DFT results

When a free-standing (-111) film of 6 cation layers cut from monoclinic (P21/c) ZrO2 (with 2 H2O taken up on each face, doped with 1 Ge for Zr per 44 Å² cell, dopants in the outermost cation layer) is calculated with LDA on r2SCAN+rVV10 geometries (remark: the same calculation in r2SCAN+rVV10 missed its lab check), the energy change on moving Ge from the film's middle to the site, negative if favorable is -0.642 eV per Ge.
We ran rev-vdW-DF2 on TaCl<sub>5</sub>* + Al* → TaCl<sub>4</sub>* + AlCl* on Al-terminated Al<sub>3</sub>Ta(110) with an Al precoverage of 17.2 per nm² (1.4 nm² cell) and found that its d<sub>TS</sub>(Ta-Cl), breaking bond is 3.29 Å, its Cl-Al separation at the saddle point for the nascent bond is 2.92 Å, its magnitude of the TS imaginary frequency with the slab atoms held fixed is 40 cm^-1, its net Bader charge on the adsorbate in the activated complex is -1.08 e and its zero-point energy contribution to the forward activation barrier is -0.02 eV.